Calculated properties

ZnSnSe2 (Imma); rev-vdW-DF2; density: 5.288 g/cm³; mean distance to the nearest neighbour: 2.631 Å; lattice constant a: 7.193 Å; lattice constant b: 7.241 Å; lattice constant c: 8.248 Å; mean distance from the Se site to its 4 nearest neighbours: 2.718 Å
Al2PCl (R-3m); PBEsol; density: 2.648 g/cm³; mean distance to the nearest neighbour: 2.588 Å; lattice constant a: 3.690 Å; lattice constant c: 19.21 Å; mean distance from the Al site to its 6 nearest neighbours: 2.675 Å